beta-Si3N4, Na interstitial defect, charge +1, no free-carrier scattering, averaged over directions; HSE06 (partly with r2SCAN force constants) + T-matrix and Boltzmann transport (remark: the same calculation in r2SCAN missed its lab check on dopants that give free carriers; the defect's scattering is probably a little low; this method makes the pure crystal's conductivity far too high; a defect's relative effect may be much too large; rough, as an atom is too loosely held to be harmonic); defect concentration for a 10% reduction in lattice thermal conductivity at 300 K 2.5e+19 cm^-3; defect concentration for a 50% reduction in lattice thermal conductivity at 300 K 3.8e+20 cm^-3
amorphous 4:1:1 indium-gallium-zinc oxide, O atom (neighbours Ga at 1.88 Å (which has 5 O), Zn at 1.92 Å (4 O), In at 2.07 Å (5 O)), defect-free, quenched sample 5, rearranged to a lower form, 1 eV broadening, energy scale calibrated to ZnO's measured peak; r2SCAN with half a core hole (remark: such values missed their lab check; a learned potential made the glass); onset energy of the oxygen K-edge NEXAFS spectrum at the 0.25 Mb level 531.52 eV; absorption-weighted mean photon energy ⟨E⟩ at the O K edge from 528 to 548 eV 539.09 eV; E_peak (O K-edge XAS, peak 1 of 4) 534.8 eV; energy of the 2nd of 4 peaks in the O K-edge XANES 540.0 eV; photon energy at the 3rd of 4 O K-edge absorption maxima 542.7 eV; photon energy of the 4th of 4 absorption maxima at the oxygen K edge 544.9 eV
α-cristobalite SiO2(101) surface with 4.9 single silanol groups per nm², gain peak (mostly the O-H stretch of hydrogen-bonded OH bonded to Si; the lower in wavenumber of 2 such) in the infrared difference spectrum (after less before, reacting groups only, field normal to the surface, 20 cm-1 line width) of the step Hf-O-H* + GaMe3 → Hf-O-GaMe2* + CH4 (earlier: HfCl4 binds at O-H and loses Cl as HCl, then H2O replaces the grafted group's Cl with OH, releasing HCl (three times)), 1.6 nm² cell; r2SCAN+rVV10 (remark: such values missed their lab check in r2SCAN+rVV10; the product may have lower forms); harm. freq. 3046 cm⁻¹
InGaZnO4 quenched into the amorphous state at 3 K ps⁻¹, O atom (bonded to 2 In, 1 Ga and 1 Zn; 3.45 Å from the defect) at an O vacancy (charge +2; the missing O was bonded to 2 In and 1 Ga; nearest metals In at 2.0 Å, Ga at 2.1 Å, Ga at 2.5 Å, In at 2.7 Å and Ga at 3.3 Å); r²SCAN (remark: such values missed their lab check; a learned potential made the glass); NQCC C_Q for ¹⁷O -1.81 MHz; quadrupole asymmetry parameter η 0.49
amorphous 5:1:6 indium-gallium-zinc oxide, Ga atom (bonded to 4 O at 1.83 to 1.90 Å), defect-free, quenched sample 5; LAK on r2SCAN geometries (remark: such values missed their lab check; a learned potential made the glass); ⁷¹Ga quadrupolar coupling constant C_Q -10.3 MHz
cleavage of CH2CH* into CH2C* and H* on Al/Cu-terminated η2-CuAl(001) (setting with b shortest and a longest); rev-vdW-DF2 (remark: this method missed its lab check); activation barrier relative to the adsorbed reactant 1.45 eV
V-doped Ge (Fd-3m, 3.12 at.% substitutional V, 1.4×10²¹ cm⁻³), periodic array of neutral dopants, at the undoped r2SCAN lattice, no spin-orbit coupling, conduction band edge taken at L; r²SCAN (remark: the same calculation in HSE06 missed its lab check); BM shift (undoped host, RBA, same hole density p) 0.923 eV; plasma effective mass of holes (undoped host, rigid bands, same carrier density) 0.316 m₀; rigid-band unscreened plasma energy of the pristine host at equal hole density 2.44 eV
cyclo[CCCH2CH2CH(O)CCHCH] adsorbed on Ir(100); optB88-vdW//rev-vdW-DF2 (remark: the same calculation in rev-vdW-DF2 missed its lab check); formation energy referenced to gas-phase H2O, CH4 and H2 7.12 eV
elementary step SiH3N(CH3)2* → N(CH3)2* + SiH3* on the Si-terminated tetragonal WSi2(112) slab bearing 18.5 W per nm², 1.24 nm² cell; harmonic transition-state theory on r2SCAN+rVV10//rev-vdW-DF2 (remark: the same calculation in rev-vdW-DF2 missed its lab check on clean surfaces' barriers; the barrier may be too high, as the path starts above the reactants' lowest state; the layer is metastable; may be too fast, as any rise to the separated fragments isn't counted; further bonds break past the saddle); log₁₀ of the surface reaction probability per collision from the gas phase at 300 °C 0.0
cubic SiC (3C, F-43m) with 6.25% of the carbon atoms replaced by lead (3.0×10²¹ cm⁻³), periodic array of neutral dopants, at the undoped r2SCAN lattice, no spin-orbit coupling; TASK on r2SCAN geometries (remark: not checked against measurements; the doped cell is a semimetal; the conduction band edge is ill-defined); doping-induced shift of the lowest level of the split conduction band edge -1.042 eV; spectral weight of the lowest level of the split conduction band edge 29 %; conduction band edge shift ΔE_c on doping (second-lowest split level) 0.319 eV; Bloch spectral weight of the next-to-lowest level of the split CB edge 62 %
BiSbTe3 (P2/m), substitutional Au impurity at the Bi site, an ordered alloy; r2SCAN+rVV10; gold Bader net charge at a total defect charge of -2 -0.26 e
amorphous In-Ga-Zn oxide (In:Ga:Zn = 2:1:2), Zn atom (bonded to 3 O and 1 H; to 4 O without the defect; 1.69 Å from the defect) at an O vacancy holding one H (charge -1; as H on metal; the missing O was bonded to 2 In and 2 Zn; nearest metals In at 2.0 Å, Zn at 2.0 Å, In at 2.1 Å, Zn at 2.3 Å and Ga at 3.4 Å); r²SCAN (remark: not checked against measurements; a learned potential made the glass; it may ionize in a larger cell; metals trap two of the electrons, and in HSE06 such forms are almost never as stable as charge +1; without the cell's charged background, about 0.2 eV higher per unit of positive charge; with the core hole its sign may differ); initial-state Zn 1s core-level binding energy shift relative to the Zn average in the defect-free film 0.66 eV; Zn 1s binding energy shift without final-state effects, relative to the same atom in the absence of the defect 0.79 eV
bare Pt(111), surface Pt atom (bonded to H and 9 Pt; 0.1 Å above the adsorbate-free surface's top heavy atom; one of 3 alike) beside the adsorbed product of the step N2H4 → NHNH2* + H* (N2H4 dissociates at a bond to H), coverage 0.94 per nm²; r2SCAN on r2SCAN+rVV10 geometries (remark: the program warned about the relaxation's electronic state; the product may have lower forms); ground-state Bader charge of Pt -0.03 e; Bader charge of Pt with the core hole (hole charge included) 0.03 e
gaseous Sn(dmamp)2, name: bis(1-dimethylamino-2-methyl-2-propoxo)tin; G0W0@ωB97X-D3(BJ)//ωB97X-D3(BJ); BE of occupied level 1 (levels counted from the highest, degeneracies grouped) 7.3 eV
gas-phase reaction ReF6 + HI → ReF5I + HF; CCSD(T)//ωB97X-D3(BJ) (remark: the same calculation in ωB97M-V missed its lab check on transition metals' reaction enthalpies; strong spin-orbit coupling is left out); enthalpy change from reactants to products at 298 K -4.7 kJ mol⁻¹
thermal ALD of Ru on Ru(10-11) from Ru(chd)(CO)3, then NH3, doses: 10 Pa for 2 s then 100 Pa for 10 s, with 5 s purges, chd: 1,3-cyclohexadiene; a mean-field microkinetic model on RPBE//rev-vdW-DF2 (worse than guessing on published processes) (remark: this model missed its lab check; the precursor already loosens a ligand as it lands; the model has no sink for the precursor's carbon, so any that stays limits growth; unlimited, CVD-like growth from an endless supply of gas, with solid C favoured); net growth per cycle (GPC) of Ru at 200 °C 2000 atoms/nm²; net growth per cycle (GPC) of Ru at 300 °C 200 atoms/nm²; net growth per cycle (GPC) of Ru at 400 °C 300 atoms/nm²
non-centrosymmetric orthorhombic Pca21 HfO2 with Se on 3.12% of the anion positions, stress-free, Hf32O62Se2 cell; GGA-PBEsol (remark: not checked against measurements); calculated VBM–CBM gap (counting any defect levels) 2.33 eV
hydroxylated anatase TiO2 (001) facet with 4.7 singly coordinated OH groups per nm², surface Ti atom (bonded to 6 O; 1.5 Å below the adsorbate-free surface's top heavy atom) beside intact adsorbed BuPO3H2, coverage 0.78 per nm²; HSE06 ΔSCF on r2SCAN+rVV10 geometries (remark: its lab check passed, but had no case like this; the real surface's full reconstruction is left out; its calibration, in a metal, may not carry over; less sure for a transition metal in a compound); Ti 2p3/2 binding energy (referenced to the vacuum level of the adsorbate-free surface, calibrated to one measured line) 463.28 eV
the reaction Al(CH3CH(CH2)CH3)2(iPr-amd)* → Al(CH3CH(CH2)CH3)2* + iPr-amd* on Al/Cu-terminated θ-CuAl2(101), iPr-amd: N,N'-diisopropylacetamidinate; RPBE//rev-vdW-DF2 (remark: the surface itself rearranges; the reactant is unbound in this method, so this means little); activation barrier relative to the adsorbed reactant 0.31 eV
zinc-blende GaSb, substitutional Ti impurity at the Ga site, in its lowest form at each charge; HSE (remark: not checked against measurements); ε(0/-1) − E_VBM at ΔV/V = -1.5% (hydrostatic) 0.501 eV; ε(0/-1) − E_VBM at ΔV/V = +1.5% (hydrostatic) 0.485 eV; charge transition level ε(0/-1) relative to the VBM at -2% biaxial strain in the (001) plane, most favorable defect orientation 0.463 eV; charge transition level ε(0/-1) relative to the VBM at +2% biaxial strain in the (001) plane, most favorable defect orientation 0.365 eV; defect level E(0/-1) − E_v in the most stable orientation, uniaxially stressed along [110] to -1% strain 0.446 eV; defect level E(0/-1) − E_v in the most stable orientation, uniaxially stressed along [110] to +1% strain 0.462 eV
H-terminated Si(100)-(2×1) with one H per dimer atom, reaction Si-H* + WCl5 → Si-WCl4* + HCl (ligand exchange on a hydrogen-ended surface), 1.18 nm² cell; r2SCAN+rVV10 (remark: its k-points omit Γ, so the gap may be too wide); position of the slab's highest filled level on the vacuum scale prior to the reaction step -5.25 eV; lowest unoccupied orbital energy of the unreacted slab on the vacuum scale -3.56 eV; E_HOMO (slab, vs. vacuum, after reaction, any gas product removed) -5.52 eV
the reaction HfF4(g) + 1/2 Si2Cl6(g) + 7/2 H2(g) → HfSi(s) + 3 HCl(g) + 4 HF(g); rev-vdW-DF2 (remark: this method missed its lab check, putting depositions too far uphill); electronic energy of reaction 6.94 eV; reaction free energy ΔG(T = 200 °C, p_i = 1 bar for each gas) 5.82 eV; reaction free energy ΔG(T = 300 °C, p_i = 1 bar for each gas) 5.54 eV; reaction free energy ΔG(T = 400 °C, p_i = 1 bar for each gas) 5.26 eV
hexagonal GeO2, complex of a substitutional F impurity at the O site and a substitutional Y impurity at the Ge site, charge +1, spin 1/2, about C1 symmetry, nucleus: Ge with 4 O at 1.73 to 1.74 Å, 4.41 Å from the atom with the most spin; HSE (remark: the isotropic part lacks core polarization); ⁷³Ge principal hyperfine coupling constant of smallest magnitude 0.74 MHz; ⁷³Ge principal hyperfine coupling constant of intermediate magnitude 0.79 MHz; germanium-73 hyperfine interaction along the principal axis of strongest coupling 0.80 MHz
copper oxide Cu2O (Pn-3m), complex of a substitutional Zn impurity at the Cu site and a substitutional Zn impurity at the Cu site, charge 0; r²SCAN; O Bader charge (mean of 4 atoms, 2.6 Å from defect centre) -1.13 e; Cu Bader charge (mean of 4 atoms, 2.6 Å from defect centre) 0.53 e; Cu Bader charge (mean of 3 atoms, 3.4 Å from defect centre) 0.55 e; Bader charge of one Cu atom 3.5 Å from the defect center 0.55 e; Cu Bader charge (mean of 2 atoms, 3.9 Å from defect centre) 0.55 e
θ-Al2O3 (C2/m), complex of a substitutional Hf impurity at the Al site and a substitutional Hf impurity at the Al site, in its lowest form at each charge; DD-r2SCAN (remark: not checked against measurements); defect relaxation volume in charge state +1 at E_F = E_VBM 22.3 Å^3; relaxation volume (charge state +1, electron reservoir at the CBM) 29.5 Å^3
Si/Ti-terminated Ti5Si3(0001) with adsorbed cyclo-CCCCHCH; RPBE//rev-vdW-DF2 (remark: the same calculation in rev-vdW-DF2 missed its lab check; the program warned about an electronic state); energy of formation from CH4(g) and H2(g) 6.06 eV
the reaction AlCl3* → AlCl2* + Cl* on Al/Co-terminated CoAl(110) precovered with 3.3 CH2CHCH2 per nm², 0.91 nm² cell; harmonic transition-state theory on optB88-vdW//rev-vdW-DF2 (remark: the same calculation in rev-vdW-DF2 missed its lab check on clean surfaces' barriers; the barrier may be too high, as the path starts above the reactants' lowest state; the saddle has no imaginary mode on a rigid slab; the layer rearranges into a higher form than its reference, and a lower one may exist; may be too fast, as any rise to the separated fragments isn't counted); log10 k_f(200 °C) in s⁻¹ 5.1; log10 k_f(300 °C) in s⁻¹ 6.4; log10 k_f(400 °C) in s⁻¹ 7.3; log10 γ (reaction probability per gas-phase collision with the surface, no blocking by the layer, 300 °C) 0.0
clean β-Mo2N(001), etch step NF3(g) → 3 F (each on 1 Mo) + N (on 5 Mo) (NF3 breaking its N-F bond), 1.44 nm² cell; rev-vdW-DF2//r2SCAN+rVV10 (remark: not checked against measurements; its electronic state is in doubt; r2SCAN+rVV10's magnetism here may be an artefact; the surface is metastable, as it has a lower form); reaction energy from the separated reactants to the product -10.88 eV
amorphous 5:1:3 indium-gallium-zinc oxide, O atom (bonded to 2 In and 2 Zn; 3.65 Å from the defect) at interstitial H (charge +1; as a hydroxyl; nearest metals Zn at 2.3 Å, Zn at 2.4 Å, Zn at 2.6 Å, In at 2.8 Å and Zn at 3.0 Å); LAK on r2SCAN geometries (remark: such values missed their lab check; a learned potential made the glass); NQCC C_Q for ¹⁷O 4.23 MHz
zinc-blende CdTe (F-43m), vacancy of Te next to a vacancy of Te, charge +2, atom: Cd with 1 Cd at 2.76 Å and 2 Te at 3.01 Å, part of the defect; HSE06 ΔSCF on r2SCAN geometries (remark: such values missed their lab check, which had only other elements); Cd 3d binding energy shift with respect to the pristine bulk 0.28 eV
H3PO4 cleavage of the Si-O bond in Si(CH2OH)(OH)2-OSiH3, a cluster model of a low-k film or silane monolayer, in aqueous solution, 3 further explicit waters, etchant at 1 mol/L, an alternative to the lowest path found, associative path; ωB97M-V/SMD//B3LYP-D4 (remark: this method missed its lab check); Gibbs energy of activation at 25 °C taken as the largest increase from the reactants or any preceding minimum 79.2 kJ mol⁻¹
amorphous Ga-Zn oxide (Ga:Zn = 1:5), O atom (bonded to 4 Zn; 3.32 Å from the defect) at interstitial H (charge +1; as a hydroxyl; nearest metals Zn at 2.4 Å, Zn at 2.6 Å, Zn at 3.1 Å, Ga at 3.1 Å and Zn at 3.1 Å); r²SCAN (remark: not checked against measurements; a learned potential made the glass; without the cell's charged background, about 0.2 eV higher per unit of positive charge; with the core hole its sign may differ); initial-state O 1s core-level binding energy shift relative to the O average in the defect-free film 0.10 eV; O 1s binding energy shift without final-state effects, relative to the same atom in the absence of the defect -0.01 eV